- monoclinic hafnium dioxide, C substitutional on O complexed with a C substitutional on O, charge -1, spin 1/2, on the O site with 4 Hf at a mean 2.20 Å and the O site with 3 Hf at a mean 2.08 Å, about C1 symmetry, nucleus: Hf with 6 O at 2.10 to 2.20 Å and 1 C at 2.35 Å, 2.93 Å from the atom with the most spin: PBEsol on HSE06 geometries (remark: hardly checked against measurements for such a metal; the orbital term is left out, and may be large; the isotropic part lacks core polarization) ¹⁷⁷Hf isotropic hyperfine parameter a_iso 72.9 MHz, b(¹⁷⁷Hf) in A∥ = a + 2b 5.83 MHz